Compound  Case  Theory  Remark  Result
theta-Al₂O₃  migration of the molybdenum interstitial, path: the lowest for long-range travel along one line, charge +2  HSE06 hybrid DFT  a rival form or path lies close; not checked against measurements  ΔVm (> 0 if the migration barrier rises under compression) 2.8 Å³
the gas-phase dissociative electron attachment e⁻ + LaCl2(NHtBu) → LaCl2⁻ + NHtBu  -  r2SCAN-D4//ωB97X-D3(BJ)  not checked against measurements  thermochemical threshold at 0 K 2.58 eV